Compound & Space group & Case & Functional & Remark & Result \\
\hline
monoclinic TiMo$_{3}$W$_{2}$PtAl & Pm & - & PET-OMat-S (machine-learned potential) & - & E$_{f}$ -0.2 eV/atom \\
orthorhombic CAuClSe & Cmcm & -0.5% equibiaxial strain in (010) & r2SCAN+D3(BJ) & doubtful & average electron effective mass 0.89 m₀ \\